r2SCAN meta-GGA run on hexagonal CrMg₃N₃ (P6₃/mmc, no. 194) finished: mean Bader basin volume (Mg) = 5.5 Å³, mean Bader basin volume (Cr) = 16.3 Å³, mean Bader basin volume (N) = 18.5 Å³
r2SCAN+U+rVV10 run on trigonal Mn₂CaI₆ (P3̄1m, no. 162) finished: largest spin moment within a sphere = 4.64 μB
r2SCAN+rVV10 run on rhombohedral Pa₃LiK₄Te₈ (R3̄m, no. 166) finished: sizes of spin moments (with spin-orbit coupling, Pa) = 1.12 μB, net spin moment (with spin-orbit coupling) = 3.75 μB per formula unit
r2SCAN meta-GGA run on cubic Rh₇Y₄Si₆ (Im3̄m, no. 229) finished: electrons per atom (filled shells, Y 4d) = 2.1, band centre from the Fermi level (filled shells, Y 4d) = -3.01 eV, electrons per atom (filled shells, Rh 4d) = 8.3, band centre from the Fermi level (filled shells, Rh 4d) = -2.86 eV, electrons per atom (filled shells, Si 3p) = 2.8, band centre from the Fermi level (filled shells, Si 3p) = -3.30 eV
r2SCAN meta-GGA run on cubic InTiRh₂ (Fm3̄m, no. 225) finished: electrons per atom (filled shells, In 5p) = 2.3, band centre from the Fermi level (filled shells, In 5p) = -3.90 eV
r2SCAN meta-GGA run on Hf2PdZn3 (P6/mmm) finished: width of hyperbolic range = 0.00 eV, mean interband ε2 from 800 to 2500 nm = 34
r2SCAN+rVV10 run on triclinic C₈H₆N₂O₂ (P1̄, no. 2) finished: mean Bader charge (C) = 0.44 e, mean Bader charge (H) = 0.26 e, mean Bader charge (O) = -1.20 e, mean Bader charge (N) = -1.31 e
r2SCAN+rVV10 run on triclinic C₁₂H₃₀O₂₄Sm₂ (P1̄, no. 2) finished: electrons per atom (filled shells, Sm 5d) = 1.1, band centre from the valence band top (filled shells, Sm 5d) = -3.28 eV, electrons per atom (filled shells, H 1s) = 0.4, band centre from the valence band top (filled shells, H 1s) = -6.17 eV, electrons per atom (filled shells, C 2p) = 2.4, band centre from the valence band top (filled shells, C 2p) = -4.76 eV
r2SCAN meta-GGA run on CaMnOSe (Cmc21) finished: field gradient Vzz (Ca) = -3.49 ×10²¹ V/m², field gradient's asymmetry (Ca) = 0.47, quadrupole coupling size (Ca) = 3.44 MHz, highest NQR line (Ca) = 0.721 MHz, field gradient Vzz (Mn) = -9.01 ×10²¹ V/m², field gradient's asymmetry (Mn) = 0.40
r2SCAN meta-GGA run on monoclinic Am₂SrBaO₆ (P2₁/m, no. 11) finished: distance to the next valence band of its spin = 0.02 eV
r2SCAN meta-GGA run on tetragonal TiYP (P4/nmm, no. 129) finished: calculated band gap = 0.00 eV
r2SCAN meta-GGA run on L12 Au₃Pd finished: mean Bader basin volume (Pd) = 15.3 Å³, mean Bader basin volume (Au) = 17.3 Å³